We ran r2SCAN meta-GGA on triclinic Ca$_4$TiN$_4$ (P-1) and found that its formation energy is -1.35 eV per atom.
When a statistically disordered mixed crystal of Sr$_{0.3}$Ca$_{0.7}$Ni$_4$O$_8$ (R-3m) is calculated with r2SCAN+U, the formation energy is -1.26 eV per atom.
We ran r2SCAN meta-GGA on a statistically disordered mixed crystal of SrRhIr (Fd-3m) and found that its formation energy is -0.31 eV per atom.
We ran r2SCAN+rVV10 on a statistically disordered mixed crystal of Cd$_{0.75}$Zn$_{0.25}$Te (P6$_3$mc) and found that its formation energy is -0.51 eV per atom.
When triclinic C$_{14}$H$_{14}$CoN$_2$O$_8$ (P-1) is calculated with r2SCAN+rVV10, the formation energy is -0.39 eV per atom.
We ran r2SCAN meta-GGA on monoclinic CuBSeS (Cc) and found that its formation energy is -0.31 eV per atom.
When monoclinic YBiO$_4$ (C2/c) is calculated with r2SCAN meta-GGA, the formation energy is -2.20 eV per atom.
We ran r2SCAN meta-GGA on a statistically disordered mixed crystal of Mo$_{0.75}$V$_{0.25}$ (Im-3m) and found that its formation energy is -0.09 eV per atom.
When a statistically disordered mixed crystal of Zr$_{0.119}$Sn$_{0.881}$O$_2$ (P4$_2$/mnm) is calculated with r2SCAN meta-GGA, the formation energy is -2.08 eV per atom.
We ran r2SCAN meta-GGA on beta′-MoO$_3$ (P2$_1$/c) and found that its formation energy is -2.07 eV per atom. Experimentally, MoO3 (molybdite, Pnma) has a formation enthalpy of -745.2 kJ/mol (298 K).
When ZnTe (Cmcm) is calculated with r2SCAN+rVV10, the formation energy is -0.26 eV per atom. In experiments on ZnTe (zincblende, F-43m), the formation enthalpy is -120.5 kJ/mol (298 K).
We ran r2SCAN meta-GGA on a statistically disordered mixed crystal of Zr$_{0.25}$Ti$_{0.75}$O$_2$ (Pbca) and found that its formation energy is -3.39 eV per atom.